{"compound": "threefold-coordinated Ge atom with one dangling bond and three O neighbours, near the interface between GeO2 and Ge(001)", "system": "3.7 Å into the amorphous GeO2 from interface 2, total charge 0, reaction: Ge-H + HCl → Ge-Cl + H2", "method": "RPBE", "remark": "one path at one site in one model; an end point may not be fully relaxed; not checked against measurements", "transition state (TS) energy with the non-interacting neutral passivated defect and HCl gas molecule as the reference [eV]": 2.86, "final-state energy E_FS measured from the neutral passivated site and gas-phase HCl at infinite separation [eV]": 1.20, "E(separated products) − E(separated reactants) [eV]": 0.62}